Computed values

crystal	space group	theory	optical absorption per unit volume of a small spherical particle in water between 400 and 700 nm [μm²/μm³]	optical absorption per unit volume of a small spherical particle in water between 700 and 1350 nm [μm²/μm³]
Ba2AuS	Pmmn, No. 59	r2SCAN+rVV10	4.7	25
Cu2Au7Ga2	C2/m, No. 12	r2SCAN meta-GGA	22	2.3
Y3PdGa3Ge2	P-62m	r2SCAN meta-GGA	11	4.5
AgGa2Al6	C2/c, No. 15	r2SCAN meta-GGA	4.5	1.3